Simulation summary

K2BaSrI6 in R3, #146 / DFT (PBEsol) / C13: 10.95 GPa / C33: 14.23 GPa / C44: 4.65 GPa / νH: 0.379 / longitudinal sound speed in the polycrystalline material: 2.223 km s⁻¹ / transverse acoustic velocity vT in polycrystalline form: 0.982 km s⁻¹
Mg2RuH6 in Fm-3m, #225 / RPA@r2SCAN / ΔHf: -0.34 eV per atom